Calculations on CrMnMgO4 in C2/c (element: Mg) with r2SCAN+U yield an energy above hull after full Mg removal of 169 meV/atom.